Calculations on Al₄P₃N (Pm3̄m, no. 221) with TM (remark: doubtful: the cell and its end members may not have kept one structure) yield a mixing enthalpy with respect to Fm3̄m AlN and Fm3̄m AlP of 381.0 meV/atom. Calculations on Al2PN (P4/mmm) with DFT-LDA (remark: doubtful: the cell and its end members may not have kept one structure) yield a mixing enthalpy with respect to Fm3̄m AlN and Fm3̄m AlP of 630.1 meV/atom.